ωB97X-D3(BJ) gives gaseous RuO2(OH)⁻ (singlet, anion of: hydroxodioxoruthenium) a shortest central atom–ligand distance d(Ru–O) of 1.677 Å, a center-to-ligand d_max(Ru–O) of 1.946 Å, a smallest O–Ru–O valence angle of 112 deg and a ∠(O–Ru–O)_max of 135 deg. rev-vdW-DF2//r2SCAN+rVV10 gives the reaction O(surface) + 1/2 S2(g) → S(surface) + 1/2 O2(g) on initially clean amorphous InGaZnO4 with 3.4 O atoms per nm² replaced by S (1.16 nm² surface cell) (remark: not checked against measurements; one patch of a glass that a learned potential made) a ΔEr averaged over coverage from 0 to this value of 0.49 eV. optB88-vdW//r2SCAN+rVV10 gives bis(ethylcyclopentadienyl)ruthenium adsorbed on a full inhibitor layer of acetylacetone (enol) (bound by Hacac → C5H7O2* + ½ H2; 2.7 per nm²), less one molecule per cell, on Cu(111) (clean surface) (1.48 nm² supercell) (remark: not checked against measurements; the inhibitors move aside, over an unknown barrier) a non-dissociative adsorption energy (negative if bound) of -1.12 eV. RPBE predicts that the Co(Ir) defect in fcc iridium (Fm-3m, cubic) has a m_loc (solute) of 1.6 Bohr magnetons and a total magnetization change on defect formation of 2.0 Bohr magnetons. a collision-limit estimate on r2SCAN-D4//PBE0-D3(BJ) predicts that the gas-phase reaction Mo(NMe2)5 → Mo(NMe2)4 + NMe2 (remark: not checked against measurements) has a maximum possible log10 k∞ at 200 °C, k∞ in s⁻¹ of 4.3, a maximum possible log10 k∞ at 300 °C, k∞ in s⁻¹ of 6.9 and a maximum possible log10 k∞ at 400 °C, k∞ in s⁻¹ of 8.8. HSE06 (partly with r2SCAN force constants) + T-matrix and Boltzmann transport predicts that the As(Si) defect in β-silicon nitride (q = -1, As relaxed off-site to a vacancy–interstitial-like geometry, no electron–phonon scattering, isotropic average) (remark: the same calculation in r2SCAN missed its lab check on dopants that give free carriers; the defect's scattering is probably a little low; may not be converged in the phonon mesh; this method makes the pure crystal's conductivity far too high; a defect's relative effect may be much too large) has a defect density threshold for 10% suppression of κph at T = 300 K of 3.8e+18 per cm³ and a defect density threshold for 50% suppression of κph at T = 300 K of 5.6e+19 per cm³. PBE0-D3(BJ)//ωB97X-D3(BJ) gives the gas-phase dissociative ionization e⁻ + ZnMe(iPr) → Zn(iPr)⁺ + CH3 + 2 e⁻ (remark: not checked against measurements) a thermochemical threshold at 0 K of 9.63 eV. r2SCAN+rVV10 gives the reaction Si-O + HCl → Si-Cl + H-O of one molecule with one Si-O bond in bridged organosilica glass (SiCOH) with 25% CH2 and 75% O bridges (simulated as Si32C16O48H32) (TS structure, for one Si–O bond (1.63 Å, Si–O–Si angle 134°) chosen for a low-lying TS, with 2 O and 2 C around the attacked Si and 2 Si around the leaving O) (remark: the glass is a bond-switching model; the attacked bond doesn't fully break) a QTAIM charge of the attacked Si center of 2.93 e, a QTAIM charge of the leaving O atom of -1.51 e, a Bader charge of the chlorine from the molecule of -0.76 e and a Bader charge on the transferred H atom of 0.66 e. r2SCAN with semicore states gives an O atom (bonded to 3 Ga at 1.81 to 1.93 Å) in amorphous In-Ga mixed oxide with a molar In-to-Ga ratio of 1:2 (defect-free, melt-quenched sample 2) (remark: such values missed their lab check; a learned potential made the glass) a ¹⁷O quadrupole coupling constant (C_Q) of 5.21 MHz. DFT-r2SCAN gives an Zn atom inserted into amorphous ZrO2 (charge state 0, averaged over the lowest-energy site in each cell) (remark: not checked against measurements; a learned potential made the glass; charge or spin leaves the guest in some cells) a formation energy with μ_Zn = E(bulk Zn) of 1.50 eV and a solution energy relative to a free Zn atom of 0.02 eV. rev-vdW-DF2 gives MnP-type tungsten phosphide (remark: not checked against measurements) a harmonic Gibbs free energy of formation at 200 °C from solid W and black phosphorus of -0.373 eV atom⁻¹, a harmonic Gibbs free energy of formation at 300 °C from solid W and black phosphorus of -0.370 eV atom⁻¹ and a harmonic Gibbs free energy of formation at 400 °C from solid W and black phosphorus of -0.368 eV atom⁻¹. r2SCAN+rVV10 gives the etch step (*O)SiF3 + CH2F2(g) → *OCH2F + SiF4(g) (CH2F2 breaking the last Si-O back bond; once the site has reacted with 2 HF) on amorphous SiO2 surface with a coverage of 4.1 OH/nm² (scission of the 1.60 Å bond at the Si with starting bonds Si-F 1.56, 1.57, 1.57 Å and Si-O 1.60 Å, in-plane cell area 1.45 nm²) (remark: one patch of a glass that a learned potential made; one site of one small amorphous model; the surface is metastable, as it has a lower form) an E_HOMO − E_vac of the slab (after the step, any gaseous product desorbed) of -7.79 eV, a vacuum-referenced energy of the slab's lowest unoccupied state after reaction and desorption of any volatile product of -1.57 eV and a Δμ per cell along the outward normal (final minus initial surface, any gaseous product removed) of 0.15 e Å. B2GP-PLYP-D3(BJ)//ωB97X-D3(BJ) gives dissociative ionization of gaseous ReOF into ReF + O⁺ + 2 e⁻ by electron impact (remark: not checked against measurements; a ground state's spin is unsure) a thermochemical threshold at 0 K of 20.47 eV. DD-PBE0 on HSE06 geometries gives the C(Al)–N(O) complex in alpha-alumina (R-3c, rhombohedral) (charge -1, spin 1/2, about C1 symmetry, nucleus: N with 1 C at 1.38 Å and 3 Al at 1.90 to 2.01 Å, part of the defect, 1.38 Å from the atom with the most spin) (remark: this charge is never the stable one) a ¹⁴N isotropic hyperfine coupling constant of -0.42 MHz, a dipolar hyperfine coupling T of ¹⁴N (A∥ = A_iso + 2T) of 5.74 MHz, a ¹⁴N nuclear quadrupole coupling constant of 3.37 MHz and a net unpaired spin inside the atomic Voronoi polyhedron of 0.092 electrons. DFT-HSE06 predicts that filled skutterudite Ru4LaP12 (r2SCAN-relaxed structure) has a specific Sharvin conductance, (001) plane of 0.130 ×10¹⁵ S/m², a specific Sharvin conductance, (110) plane of 0.145 ×10¹⁵ S/m² and a specific Sharvin conductance, (111) plane of 0.155 ×10¹⁵ S/m². DFT-r2SCAN predicts that hexagonal Laves phase Be2Re (remark: not checked against measurements) has a squared Drude plasma frequency (ħω_p)² along a of 28.4 eV² and a ħ²ω_p² (Drude, E ∥ c) of 43.3 eV². transition-state theory with Eckart tunneling on ωB97M-V//ωB97X-D3(BJ) predicts that the gas-phase reaction WCl5 + Si(NH2)4 → W(NH2)Cl4 + SiCl(NH2)3 (second reactant: a molecular model of an amino group; surface modeled: silicon nitride) (remark: not checked against measurements; another of the model's groups binds in the highest saddle, which may lie too low; overstated, as the saddle lies below the reactants; strong spin-orbit coupling is left out) has a log₁₀ of the second-order rate constant (cm³ molecule⁻¹ s⁻¹) in the infinite-pressure limit at 100 °C of -13.1, a log₁₀ of the second-order rate constant (cm³ molecule⁻¹ s⁻¹) in the infinite-pressure limit at 200 °C of -13.8, a log₁₀ of the second-order rate constant (cm³ molecule⁻¹ s⁻¹) in the infinite-pressure limit at 300 °C of -14.3 and a log₁₀ of the second-order rate constant (cm³ molecule⁻¹ s⁻¹) in the infinite-pressure limit at 400 °C of -14.6. harmonic transition-state theory on RPBE//rev-vdW-DF2 gives cleavage of iodine from surface-bound SiI2OH, with SiIOH and I both staying adsorbed, on tetragonal MoSi2(112) terminated by silicon a base-10 logarithm of the forward reaction rate constant in s⁻¹ at 200 °C of 10.9, a base-10 logarithm of the forward reaction rate constant in s⁻¹ at 300 °C of 11.2, a base-10 logarithm of the forward reaction rate constant in s⁻¹ at 400 °C of 11.4 and a log10 of the backward rate constant in site⁻¹ s⁻¹ at 300 °C and unit coverages of 7.6. scalar-relativistic r2SCAN gives an isolated system of one neutral copper atom and one neutral lanthanum atom (lowest-energy state found, classical scattering from the repulsive branch, as a function of c.m. collision energy) (remark: not checked against measurements) a diffusion cross-section Q⁽¹⁾ at E = 100 eV of 4.25 Å², a diffusion cross-section Q⁽¹⁾ at E = 300 eV of 2.76 Å², a diffusion cross-section Q⁽¹⁾ at E = 1000 eV of 1.58 Å² and a diffusion cross-section Q⁽¹⁾ at E = 3000 eV of 0.845 Å². r2SCAN+rVV10 gives monoclinic P21/c Hf0.5Zr0.5O2 with 12.5% cation-site Lu doping and 3.12% of O sites vacant for charge compensation (σ = 0, single SQS configuration, Hf14Zr14Lu4O62) (remark: not checked against measurements) a shortest edge length of the pseudo-cubic unit cell of 5.165 Å, a bpc (apc ≤ bpc ≤ cpc) of 5.197 Å and a length of the longest pseudocubic cell edge of 5.321 Å. r2SCAN + T-matrix and Boltzmann transport gives the B(Si) defect in diamond cubic silicon (charge state -1, free-carrier scattering neglected, defect concentration 1 × 10²⁰ cm⁻³, T = 300 K, RTA) (remark: this method missed its lab check on dopants that give free carriers) a vibrational frequency below which modes carry 50% of the phonon heat flux of 2.3 THz and a phonon mean free path (MFP) at which cumulative κ reaches 50% of the total of 920 nm. r2SCAN+rVV10 + SOC predicts that Co on Pt's site in free-standing monolayer 1T-PtSe2 (remark: such values missed their lab check) has a (0/-1) thermodynamic transition level above the valence band edge of 0.47 eV, a (0/-1) thermodynamic transition level below the conduction band edge of 0.93 eV and an ε(0/-1) vs. vacuum of -5.28 eV. rev-vdW-DF2 predicts that surface-bound TaCl5 on aluminum-terminated Al3Ta(110) (remark: this method missed its lab check) has an Ead (negative = bound) of -2.30 eV and a formation energy relative to Ta(s), HCl(g) and H2(g) of -6.26 eV. r2SCAN + T-matrix and Boltzmann transport gives the F(P) defect in zincblende indium phosphide (charge-neutral defect, F relaxed from the lattice site to an interstitial-like position next to a vacancy) (remark: this method missed its lab check; rough, as it's largely extrapolated to long waves; rough, as an atom is too loosely held to be harmonic) a 300 K lattice thermal conductivity at a defect density of 1E21 cm-3 of 5.66 W m-1 K-1.